{"compound": "Y3PdAg2In3", "space_group": "P-6m2", "method": "DFT (r2SCAN)", "net spin moment [μB per atom]": 0.00}
{"compound": "ScOsSi", "space_group": "P-62m", "method": "DFT (r2SCAN)", "net spin moment [μB per atom]": 0.00}